Compound & Space group & Theory & Remark & Conduction-band effective mass [m_e] \\
\hline
YNbO$_4$ & P2/c & EV93 & - & 2.12 \\
LiAgZnBr4 & I-4, tetragonal & r2SCAN meta-GGA & - & 0.35 \\
BePb$_3$S$_2$Te$_2$ & R3m & DFT (PBEsol) & - & 0.59 \\
SnPb$_3$STe$_2$Se & Pm & DFT (PBEsol) & doubtful: the gap is so narrow that the bands may be inverted & 0.76 \\
Co4S3OCl4 & P3m1 & DFT (PBEsol) & - & 1.66 \\
Cd$_2$Sb$_2$O$_7$ & C2/m & DFT (PBEsol) & - & 0.25 \\
ScGaAlN3 & I4mm & MN15-L & doubtful & 0.31 \\
SrBiF$_5$ & C2/c & SOGGA & - & 1.35 \\
Ba2HfS2Te2 & I4/mmm & r2SCAN-L & - & 0.31 \\
KBeAs & P$\bar{6}$m2 & DFT (PBEsol) & - & 0.47 \\
Ca$_3$SeTe$_2$ & P$\bar{3}$m1 & DFT (PBEsol) & - & 0.34 \\
ordered Na$_{0.5}$Li$_{0.5}$GaSe$_2$ & I$\bar{4}$ & r2SCAN meta-GGA & - & 0.27 \\